Calculated properties

Formula	Symmetry	Case	Functional	Remark	Result
α-cristobalite SiO2(101) surface with 4.9 single silanol groups per nm²	-	band of the bend of OH bonded to Si (mixed with the Si-O stretch of OH bonded to Si; motion of the slab's own bonds; the higher in wavenumber of 2 such; one mode per cell) at the reacting site after the step O-HfCl3* + iPrOH → O-HfCl2(OiPr)* + HCl (earlier: HfCl4 binds at O-H and loses Cl as HCl), slab model with a cell area of 1.6 nm²	rev-vdW-DF2	not checked against measurements; the product may have lower forms	out-of-plane IR intensity per cell 0.0 km/mol
pristine ruthenium (0001) substrate	-	C atom (bonded to 2 H, N and C; C-N 1.47 Å, C-C 1.53 Å; one of 3 alike) of intact adsorbed Zr(NEtMe)4, surface concentration Γ = 0.63 nm⁻²	r2SCAN on r2SCAN+rVV10 geometries	-	Bader effective charge of carbon in the ground state 0.33 e; final-state partial charge on C from Bader analysis, including the charge of the core hole -0.75 e; screening electrons gained by the adsorbate with the core hole (Bader count, which overstates charge transfer) 0.57; peak-to-peak variation of the initial-state carbon 1s shift among like atoms 0.07 eV
AlCl3 adsorbed on Al/Sc-terminated Al3Sc(111) precovered with 2.5 (MeCp) per nm²	-	periodic surface cell of 2.03 square nanometres	rev-vdW-DF2	this method missed its lab check on clean surfaces; the surface itself rearranges; the layer rearranges into a higher form than its reference, and a lower one may exist; an adsorbed state may be short-lived; it may split as it lands; may include a further rebuilding of the surface	chemisorption or physisorption energy (negative if bound) -1.36 eV
amorphous mixed oxide of indium, gallium and zinc in the atomic proportions 1:2:1	-	O atom (bonded to 1 In and 2 Ga; 3.68 Å from the defect) at an O vacancy with one H 2.4 Å away (charge -1; as H on metal; the missing O was bonded to 3 Ga; the metals nearest to the vacant site are Ga at 1.4 Å, Zn at 2.0 Å, Ga at 2.3 Å, Zn at 3.0 Å and Ga at 3.2 Å)	LAK on r2SCAN geometries	such values missed their lab check; a learned potential made the glass; metals trap two of the electrons, and in HSE06 such forms are almost never as stable as charge +1	electric quadrupole coupling constant C_Q of the O-17 nucleus 5.30 MHz
the gas-phase oxidative addition Ru(tmm)(CO)2 + SiH4 → RuH(SiH3)(tmm)(CO)2	-	tmm: trimethylenemethane	ωB97X-D3(BJ)	a species has a lower, rearranged form; the bond is only partly broken in the product	product Mayer bond order for the broken silicon–hydrogen bond 0.43; Mayer bond order (MBO) of the newly formed Ru–Si bond in the product 0.62; Mayer bond order (MBO) of the newly formed Ru–H bond in the product 0.48
rutile SnO2	P42/mnm	Ag on Sn's site, charge -1, spin 1, about D2h symmetry, nucleus: Sn with 6 O at 2.02 to 2.08 Å, 3.71 Å from the atom with the most spin, mean of 4 alike	HSE	the isotropic part lacks core polarization	isotropic ¹¹⁹Sn hyperfine coupling constant A_iso 19.1 MHz; anisotropic ¹¹⁹Sn hyperfine coupling constant b (A∥ = a + 2b) -2.30 MHz
Ga1 N1	-	Mn–S defect pair (MnGa–SN), charge +1, spin 2, about Cs symmetry, nucleus: Mn with 3 N at 1.90 to 1.97 Å and 1 S at 2.34 Å, part of the defect and with the most spin	DD-PBE0 on HSE06 geometries	-	integrated spin magnetization in the atom's Voronoi volume 3.707 electrons
(10-10) surface of AlN with one NH2 bonded to each outermost aluminum atom and one H to each outermost nitrogen atom	-	etch step *Al + *NH2 + HCl(g) → *Al-Cl + NH3(g) (HCl turning NH2 into NH3; once the site has reacted with 1 HCl), lateral cell size: 0.93 nm²	HSE06-D3(BJ)//r2SCAN+rVV10	not checked against measurements; includes the relief of any strain from the step before	relative energy of the separated products (separated reactants = 0) 0.65 eV; final-state energy relative to the separated reactants (products still adsorbed) 2.67 eV